Computed values

GaAl<sub>4</sub>P<sub>5</sub> [I-4m2, #119]; PET-OMAD-S (machine-learned potential); B<sub>0</sub>: 82 GPa
Na<sub>2</sub>AuCoO<sub>4</sub> [Cm, #8]; DFT-r2SCAN; formation enthalpy: -1.16 eV per atom
Mg2Si2PAs3 [C2]; DFT-r2SCAN; directionally averaged hole effective mass (harmonic mean): 0.292 m_e
InGa<sub>3</sub>P<sub>3</sub>Sb [Pm, #6], under +4.5% shear between [010] and [100]; DFT-HSE06 (remark: without LO-TO splitting); highest phonon wavenumber at q = 0 (without LO–TO splitting): 350 1/cm